Crystal; Theory; Remark; Result
Ru(10-10) on RbHoS2(10-14), fit 2; r²SCAN+rVV10; this method failed a lab check: work of separation; work of separation 1.90 J/m²
Au(111) on YOF(0001); r²SCAN+rVV10; this method failed a lab check: work of separation; work of separation 0.456 J/m²
Lu2O3(100) on Ca4As2O(001); r²SCAN+rVV10; -; "work of separation 1.81 J/m²; shortest distance across 2.18 Å; interface dipole -1.94 eV"
Mg3P2O8(011) on ZnWO4(110); r²SCAN+rVV10; -; "work of separation 0.695 J/m²; shortest distance across 1.89 Å; interface dipole 0.254 eV"
Fm-3m RbH(100) on F-43m CdSe(110); r²SCAN+rVV10; -; "work of separation 0.494 J/m²; shortest distance across 1.82 Å; interface dipole -2.24 eV"
Cu2S(100) on CeO2(110); r²SCAN+rVV10; -; "work of separation 0.818 J/m²; shortest distance across 1.81 Å; interface dipole 2.21 eV"
LiI(100) on AlSb(110); r²SCAN+rVV10; -; "work of separation 0.321 J/m²; shortest distance across 2.73 Å; interface dipole -1.51 eV"
PtSb(10-10) on SnO2(100); r²SCAN+rVV10; this method failed a lab check: work of separation; work of separation 0.537 J/m²
InSb(110) on Bi2Al4O9(010); r²SCAN+rVV10; -; "work of separation 0.216 J/m²; shortest distance across 2.27 Å; interface dipole 0.540 eV"
SiGe(110) on HfSiO4(101); r²SCAN+rVV10; -; "work of separation 0.773 J/m²; shortest distance across 1.76 Å; interface dipole 0.928 eV"
bilayer of BiS2; r²SCAN+rVV10; -; "work of separation 0.373 J/m²; shear stiffness 19.8 GPa/nm; gap between the layers' outermost nuclei 1.80 Å"
MgF2(110) on hexagonal BN(0001); r²SCAN+rVV10; -; "work of separation 0.257 J/m²; shortest distance across 2.69 Å; interface dipole -0.0950 eV"
YSe(100) on Lu2Si2O7(110); r²SCAN+rVV10; this method failed a lab check: work of separation; work of separation 0.807 J/m²
I41/amd Sn(101) on Pm-3m LaSn3(111); r²SCAN+rVV10; -; "work of separation 1.17 J/m²; shortest distance across 3.03 Å; contact potential 0.370 eV"
RbDyO2(0001) on Al4C3(0001); r²SCAN+rVV10; -; "work of separation 0.231 J/m²; shortest distance across 3.76 Å; interface dipole -0.968 eV"
Na(110) on Pa(110); r²SCAN+rVV10; -; "work of separation 1.03 J/m²; shortest distance across 3.44 Å; contact potential -0.716 eV"